When a Ge2Pd7Sn(100) slab in I4/mmm (4.0 Å film) is calculated with HISS (remark: doubtful), the average DOS within approximately ±0.2 eV of the Fermi level is 0.264 states/eV per atom.
We ran optB88-vdW on the (10-10) surface of TaAu5 in P-62m (12.8 Å film) and found that its average DOS within approximately ±0.2 eV of the Fermi level is 0.603 states/eV per atom.
We ran TM on Au2PdTi in Pmmn and found that its average DOS within approximately ±0.2 eV of the Fermi level is 0.621 states/eV per atom.
When an InNbTi2(110) slab in P4/mmm (7.1 Å film) is calculated with r2SCAN, the average DOS within approximately ±0.2 eV of the Fermi level is 1.233 states/eV per atom.
When Sc6RhAs2 in P-62m is calculated with PBEsol, the average DOS within approximately ±0.2 eV of the Fermi level is 1.369 states/eV per atom, the Hill-averaged shear modulus GH is 44.27 GPa, the VRH Young's modulus is 114.3 GPa, the elastic constant C11 is 144.3 GPa, the elastic constant C12 is 75.22 GPa and the elastic constant C13 is 64.39 GPa.
We ran LDA on an Au2BaGaGe(100) slab in P4/nmm (4.6 Å film) (remark: doubtful) and found that its average DOS within approximately ±0.2 eV of the Fermi level is 0.462 states/eV per atom.
When Mo3TaTi2 in P4mm is calculated with r2SCAN, the average DOS within approximately ±0.2 eV of the Fermi level is 1.095 states/eV per atom.
We ran r2SCAN+rVV10 on a FeSbZr(11-20) slab in P63mc (10.8 Å film) and found that its average DOS within approximately ±0.2 eV of the Fermi level is 0.522 states/eV per atom, its spin polarisation in the vicinity of the Fermi level is -2.08 % and its maximum local spin moment is 2.821 μ_B.
When the (001) surface of HfTaGe in P4/nmm (7.4 Å film) is calculated with PBEsol, the average DOS within approximately ±0.2 eV of the Fermi level is 1.356 states/eV per atom.
We ran LDA on a Cu2HfSi2(100) slab in I4/mmm (7.4 Å film) and found that its average DOS within approximately ±0.2 eV of the Fermi level is 0.529 states/eV per atom.
When an IrMn2N(11-20) slab in P-6m2 (4.0 Å film) is calculated with LDA, the average DOS within approximately ±0.2 eV of the Fermi level is 1.070 states/eV per atom, the spin polarisation in the vicinity of the Fermi level is -2.39 % and the maximum local spin moment is 3.377 μ_B.
When the (100) surface of BaRhIrSn2 in P4/nmm (6.9 Å film) is calculated with HSE06, the average DOS within approximately ±0.2 eV of the Fermi level is 0.464 states/eV per atom.